DFT results

* CrSnO2 (P63/mmc): r2SCAN+rVV10 spin polarization P close to the Fermi level 9.01 %, highest spin moment of any atom 2.627 μ_B
* GaAl2P3 (P63mc), neutral P vacancy (next to 4 Al), 36-atom cell, from the pure elements: hybrid DFT (HSE06) (remark: doubtful: it includes the strain energy of another functional's geometry) defect formation energy 4.73 eV
* (110) cubic potassium chromium hydride K3CrH6 surface (Fm-3m), 8.9 Å thin film: hybrid DFT (HSE06) theoretical energy band gap 3.50 eV
* Cr3GeC (Cmcm): DFT (r2SCAN) a 2.885 Å, length of lattice vector b 10.46 Å, c 7.615 Å
* trigonal Mn6CN2 (P-31m), Cl at the N position (Cl_N), 1/6 substitution: DFT (PBEsol) energy of substitution 4.02 eV
* hexagonal YH2Cl (P6/mmm): DFT (r2SCAN) (remark: doubtful) harmonic average of the effective mass of holes over crystal directions 0.125 m0
* Pt6PdSn (P4/mmm), neutral Sn-on-Pd antisite, 32-atom cell, from the pure elements: DFT (r2SCAN) (remark: doubtful) defect formation energy -1.06 eV
* orthorhombic strontium magnesium chromium nitride SrMg2CrN4 (Pmn21): MS-PBEl (remark: doubtful) conduction-band effective mass 2.46 m0
* KHS (R3m), Sr substituting for K, 1 in 12: hybrid DFT (HSE06) (remark: doubtful: it includes the strain energy of another functional's geometry) energy of substitution 0.84 eV
* monoclinic intermetallic Ta2W3Mo2 (C2/m): vdW-DF3-opt1 N(E) within ~0.4 eV of EF 0.554 states/eV per atom
* (001) monoclinic silver gold telluride AgAuTe surface (C2/m), 11.1 Å thin film: hybrid DFT (HSE06) theoretical energy band gap 0.00 eV
* (10-11) rhombohedral intermetallic Ta6Ni7 surface (R-3m), 8.2 Å thin film: HISS theoretical energy band gap 0.00 eV
* (010) triclinic intermetallic Ag4Al5 surface (P-1), 8.5 Å thin film: hybrid DFT (HSE06) (remark: doubtful: it includes the strain energy of another functional's geometry) E_surf 0.85 J/m²
* MgTi5N6 (C2/m): r2SCAN+SOC N(E) within ~0.4 eV of EF 0.309 states/eV per atom
* (010) orthorhombic intermetallic CuZn3Ga surface (Cmcm), 11.5 Å thin film: PET-MAD-S 1.6 (machine-learned potential) E_surf 0.96 J/m²
* monoclinic zirconium palladium germanide ZrPdGe (P21/m): DFT (r2SCAN) N(E) within ~0.4 eV of EF 0.325 states/eV per atom